{"formula": "ordered Ba₀.₅Sr₀.₅Ca₂PBi", "sg": "P4mm", "case": "P4mm-ordered, unlike-pair fraction 100%", "xc": "HSEsol", "remark": "doubtful: it includes the strain energy of another functional's geometry", "energy relative to the I4mm order [meV/atom]": 4.109}
{"formula": "HfZrTaO₆", "sg": "Cmmm", "xc": "AM05", "remark": "doubtful: it includes the strain energy of another functional's geometry", "energy relative to the I4mm order [meV/atom]": 7.484}
{"formula": "SrCo₂GeP", "sg": "Cm", "xc": "N12", "remark": "doubtful: it includes the strain energy of another functional's geometry", "energy relative to the I4mm order [meV/atom]": -8.832}
{"formula": "VWMoPd", "sg": "P4mm", "case": "P4mm-ordered, unlike-pair fraction 29%", "xc": "HISS", "remark": "doubtful: it includes the strain energy of another functional's geometry", "energy relative to the I4mm order [meV/atom]": -32.79}
{"formula": "Sc₄In₃N₇", "sg": "I4/mmm", "case": "I4/mmm-ordered, unlike-pair fraction 19%", "xc": "PET-OMat-S+D3(BJ) (machine-learned potential)", "energy relative to the I4mm order [meV/atom]": -17.19}
{"formula": "SrRu2GeAs", "sg": "Fmm2", "case": "Fmm2 order", "xc": "rSCAN", "remark": "doubtful: it includes the strain energy of another functional's geometry", "energy relative to the I4mm order [meV/atom]": 0.126}
{"formula": "MgFePd6", "sg": "Cmcm", "xc": "vdW-DF2", "remark": "doubtful: it includes the strain energy of another functional's geometry", "energy relative to the I4mm order [meV/atom]": 0.830}
{"formula": "CsRbMgI₄", "sg": "Cmmm", "xc": "WC", "remark": "doubtful: it includes the strain energy of another functional's geometry", "energy relative to the I4mm order [meV/atom]": -0.045}
{"formula": "YScZr₆Cu₄", "sg": "Pmm2", "xc": "SG4", "remark": "doubtful: it includes the strain energy of another functional's geometry", "energy relative to the I4mm order [meV/atom]": -0.677}
{"formula": "La3NdTe4Cl4", "sg": "P-1", "xc": "PET-OMat-S (machine-learned potential)", "energy relative to the I4mm order [meV/atom]": -0.737}
{"formula": "MgCo₂AsP", "sg": "Cm", "xc": "HSE06", "remark": "doubtful: it includes the strain energy of another functional's geometry", "energy relative to the I4mm order [meV/atom]": -8.621}
{"formula": "BaSrMgS2I2", "sg": "Cmcm", "xc": "HSE06", "energy relative to the I4mm order [meV/atom]": 1.606}
{"formula": "Nb₃VCr₂Co₂", "sg": "Pmm2", "xc": "PET-OMat-S (machine-learned potential)", "energy relative to the I4mm order [meV/atom]": -5.707}
{"formula": "Sc₂Ti₂BiSb", "sg": "Cmcm", "xc": "HSE06", "remark": "doubtful: it includes the strain energy of another functional's geometry", "energy relative to the I4mm order [meV/atom]": 3.639}
{"formula": "InGaAlSb₃", "sg": "P1", "case": "P1 site ordering", "xc": "HSE06", "remark": "doubtful: it includes the strain energy of another functional's geometry", "energy relative to the I4mm order [meV/atom]": -0.819}
{"formula": "BaSrHfS₄", "sg": "Cmcm", "xc": "rev-vdW-DF2", "energy relative to the I4mm order [meV/atom]": 0.965}
{"formula": "ordered K₀.₂₅Rb₀.₇₅LiTe", "sg": "Amm2", "xc": "r²SCAN+rVV10+SOC", "remark": "doubtful: it includes the strain energy of another functional's geometry", "energy relative to the I4mm order [meV/atom]": 0.019}
{"formula": "NbMoCo", "sg": "Cm", "case": "Cm site ordering", "xc": "LDA", "remark": "doubtful: it includes the strain energy of another functional's geometry", "energy relative to the I4mm order [meV/atom]": 91.36}
{"formula": "Ti₄NbW₃Cu₄", "sg": "Amm2", "xc": "MACE-MPA-0 (machine-learned potential)", "energy relative to the I4mm order [meV/atom]": -0.505}
{"formula": "Li2CaAsP", "sg": "Fmm2", "case": "Fmm2 order", "xc": "rev-vdW-DF2", "remark": "doubtful: it includes the strain energy of another functional's geometry", "energy relative to the I4mm order [meV/atom]": -1.047}
{"formula": "La2Lu2SiGeO", "sg": "Cmmm", "xc": "HISS", "remark": "doubtful: it includes the strain energy of another functional's geometry", "energy relative to the I4mm order [meV/atom]": 0.115}
{"formula": "Rb2I3BrF2", "sg": "Cmcm", "case": "Amm2 order with 50% unlike pairs", "xc": "PBE0-1/3+SOC", "remark": "doubtful: it includes the strain energy of another functional's geometry", "energy relative to the I4mm order [meV/atom]": -3.198}
{"formula": "HfZrTi2As2", "sg": "Cmmm", "xc": "HSE06", "remark": "doubtful: it includes the strain energy of another functional's geometry", "energy relative to the I4mm order [meV/atom]": 0.086}
{"formula": "PdRh3Ni4As2P2", "sg": "P1", "xc": "HSE12", "remark": "doubtful: it includes the strain energy of another functional's geometry", "energy relative to the I4mm order [meV/atom]": -1.467}
{"formula": "SrLaVO4", "sg": "Cmmm", "xc": "HSE06", "remark": "doubtful: it includes the strain energy of another functional's geometry", "energy relative to the I4mm order [meV/atom]": -4.253}
{"formula": "SrRh₂SiGe", "sg": "Cm", "xc": "SG4", "remark": "doubtful: it includes the strain energy of another functional's geometry", "energy relative to the I4mm order [meV/atom]": 3.935}
{"formula": "Hf₄Ag₃PdCu₄", "sg": "Amm2", "xc": "PET-MAD-S 1.6 (machine-learned potential)", "energy relative to the I4mm order [meV/atom]": -0.404}
{"formula": "W₂IrRh₃Al₂", "sg": "Amm2", "xc": "HSE06", "remark": "doubtful: it includes the strain energy of another functional's geometry", "energy relative to the I4mm order [meV/atom]": 1.387}
{"formula": "Nb3MoAl4", "sg": "Pmm2", "xc": "SevenNet-0 (machine-learned potential)", "energy relative to the I4mm order [meV/atom]": 0.926}